First-principles data

Q: What does r²SCAN+rVV10 give for Ag₂Ba₃Sb₄ in C2/m, #12?
A: The incompressibility is 40 GPa.

Q: What does DFT-r2SCAN give for NbPdPtRh in I4̄m2, #119?
A: The incompressibility is 252 GPa.

Q: What does DFT-r2SCAN give for B₂BaO₇Sb₂ in R32, #155?
A: The incompressibility is 83 GPa.

Q: What does DFT-r2SCAN give for Nb₂Si in I4/mcm, #140?
A: The incompressibility is 200 GPa.

Task: estimate the DFT-r2SCAN result for Pd₅Pt₅V₂ in C2/m, #12.
Answer: incompressibility 215 GPa

Task: estimate the DFT-r2SCAN result for BaO₆RuSr₂ in P2₁/c, #14.
Answer: incompressibility 96 GPa

Q: What does DFT-r2SCAN give for FePd₆Te in P4/mmm, #123?
A: The incompressibility is 159 GPa.

Task: estimate the DFT-r2SCAN result for Sb₂Si₂TaTi in P4mm, #99.
Answer: incompressibility 131 GPa

Q: What does r²SCAN+rVV10 give for AsHf₂Te₂ in R3̄m, #166?
A: The incompressibility is 43 GPa.

Task: estimate the DFT-r2SCAN result for ordered W₀.₂₅Mo₀.₇₅Cr in Pmmm, #47.
Answer: incompressibility 242 GPa

Q: What does DFT-r2SCAN give for ZnAlON in Pca21?
A: The incompressibility is 177 GPa.

Task: estimate the DFT-r2SCAN result for Ba₃O₉Te₂Zn in P3̄m1, #164.
Answer: incompressibility 128 GPa